Calculated properties

- ordered Mg0.5Zn0.5S [Pna21, no. 33]: DFT-r2SCAN formation energy per atom -1.31 eV per atom
- Sc3InO [Pm-3m, no. 221]: DFT-r2SCAN formation energy per atom -1.61 eV per atom
- BaCaGeS4 [P21/m, no. 11]: r2SCAN+rVV10 formation energy per atom -1.66 eV per atom
- Ti3N [R-3c, no. 167]: DFT-r2SCAN formation energy per atom -1.07 eV per atom
- Fe12GaSi3 [R-3m]: DFT-r2SCAN formation energy per atom -0.16 eV per atom
- ordered Hf0.75Ti0.25N [R-3m, no. 166]: DFT-r2SCAN formation energy per atom -1.88 eV per atom
- Sc2C [P-3m1]: DFT-r2SCAN formation energy per atom -0.55 eV per atom
- Ba3Hf2O7 [I4/mmm, no. 139]: DFT-r2SCAN formation energy per atom -3.52 eV per atom
- Mg3MoO6 [R-3, no. 148]: DFT-r2SCAN formation energy per atom -2.62 eV per atom
- ThBC [P4122, no. 91]: r2SCAN+rVV10 formation energy per atom -0.59 eV per atom
- ordered GeTe0.8Se0.2 [I4/mmm, no. 139]: r2SCAN+rVV10 formation energy per atom -0.03 eV per atom
- rhombohedral elemental antimony [R-3m, no. 166]: r2SCAN+rVV10 formation energy per atom 0.00 eV per atom; vs experiment: Sb (amorphous, IV, explosive): formation enthalpy = 2.54 kcal/mol (298 K, relative to crystalline Sb III)